DFT results

amorphous InGaZnO4 of low density (5.24 g/cm³), O atom (bonded to 1 In and 2 Ga at 1.90 to 2.13 Å), defect-free, quenched sample 8 | r²SCAN with semicore states (remark: such values missed their lab check; a learned potential made the glass) | quadrupole coupling C_Q of ¹⁷O: 6.14 MHz